Calculated properties

Within HSE06 on r2SCAN geometries, a Ga atom (bonded to 4 O; 3.51 Å from the defect) at interstitial H (charge -1; as H on metal; nearest metals Zn at 1.6 Å, Zn at 1.7 Å, Ga at 2.5 Å, Ga at 2.8 Å and In at 3.5 Å) in amorphous form of InGaZnO4 (remark: such values missed their lab check; a learned potential made the glass; usually not the lowest form at this charge; includes a lasting rearrangement of the glass) is found to have a ⁷¹Ga C_Q of 18.6 MHz.